Within hybrid DFT (HSE06), potassium tantalum ruthenium oxide (K₂TaRuO₆) (Fm3̄m) (remark: not the ground state) is found to have a highest spin moment of any atom of 2.046 μB.